Simulation summary

When the (0001) surface of hafnium tantalum germanide (Hf3Ta2Ge3) (P6_3/mcm, hexagonal) is calculated with the study of adsorption in HSE06+D4 (starting from r2SCAN's structures), the energy of adsorption of hydrogen from D4-corrected HSE06 is -1.76 eV. When the (210) surface of TmPtGa (Pnma) is calculated with RPBE (remark: on (210), next to Ga, Pt and Tm), the RPBE energy of N2 fragments coadsorbed on neighboring sites is 0.20 eV. When TaIr2Zn (I4/mmm) is calculated with r²SCAN, the bulk modulus B is 274 GPa. When the (010) intermetallic Sc5In surface (Cmmm, orthorhombic) is calculated with r²SCAN (remark: on the Sc side of (010), with the saddle 0.27 eV below the gas), the r2SCAN activation energy for NH3 dissociation from the gas phase is 0.00 eV. When the (001) surface of Ba2TiSi2O8 (P4bm) is calculated with r²SCAN (remark: may be polar), the E_surf is 1.13 J m⁻². We ran r²SCAN on Zr15MoO32 (P1) and found that its calculated density is 6.08 g cm⁻³, its formation energy ΔE_cp relative to the most competing phases is 29 meV per atom and its cohesive energy is 7.40 eV atom⁻¹. We ran GGA-PBEsol on a neutral missing C atom in alpha-AlTi3C2 and found that its M_tot(with vacancy) − M_tot(pristine) is 0.00 μB. When Cd2SiO4 (Pnma) is calculated with r2SCAN+rVV10, the bulk modulus B is 63 GPa. In experiments on Cd2SiO4 (thenardite structure, Fddd), the bulk modulus is 119.5 GPa (high-pressure structure refinement). We ran r²SCAN on manganese iron germanide (MnFe6Ge) (P-6m2, hexagonal) and found that its atomic volume is 12.2 Å³ per atom. We ran r²SCAN on intermetallic MnGa4 (Im-3m, cubic) and found that its mean E_vac for a set of vacancies is 1.86 eV. When Mg2SeS (P-4m2, tetragonal) is calculated with the study of doping limits (r2SCAN+rVV10, against HSE06's band edges), the n-type Fermi-level limit below E_C is -0.74 eV and the E_pin(p-type) − E_VBM is 0.38 eV. We ran r2SCAN+rVV10 on cadmium zinc selenide (CdZn4Se5) (I-4, tetragonal) and found that its formation energy per atom is -0.80 eV atom⁻¹. We ran r2SCAN+rVV10 on BiSb3Te3 (R3m, rhombohedral) and found that its bulk modulus B is 34 GPa. When yttrium gallium aluminum oxide (YGa28Al3O48) (P1, triclinic) is calculated with r2SCANh, the formation energy per atom is -2.27 eV atom⁻¹. When SbPO4 (P2_1/m, monoclinic) is calculated with r2SCAN+rVV10, the atomic volume is 13.4 Å³ per atom. When Ca5Zn6 (Cmmm) is calculated with r²SCAN, the calculated density is 3.59 g cm⁻³, the formation energy ΔE_cp relative to the most competing phases is 13 meV per atom, the cohesive energy is 2.01 eV atom⁻¹ and the density of states at the Fermi level is 0.78 per eV per atom.